Simulation summary

Compound, Space group, Case, Functional, "g(E_F), electronic density of states per atom at the Fermi level [states/(eV atom)]"
Si2W, I4/mmm, "random distribution of B on the Si sublattice, 12.2 defects per 100 lattice sites, i.e. 18% of the Si sublattice", PBEsol, 0.27